compound & space group & case & theory & result \\
\hline
SnB4O7 & Pmn21 & Ga substituting for B (site 1 of 2), 1 in 16 & HSE06 & calculated largest energy gap near the Fermi level 4.797 eV; calculated energy of the lowest unoccupied state relative to the highest occupied state 4.797 eV \\
In3Ga3N4As2 & Cm, no. 8 & neutral In vacancy (next to 3 N), 36-site supercell & r2SCAN+D4 & D(E) averaged from about 0.4 eV below to about 0.4 eV above EF 0.086 states/eV per atom \\
ZrIn2Ga & I4/mmm, no. 139 & (100)-oriented surface, film 6.1 angstroms in thickness & mTASK & calculated band-gap energy 0.0 eV \\
CaGa2As2O7 & R32, no. 155 & - & HSE06 & heat of formation -1.9 eV/atom \\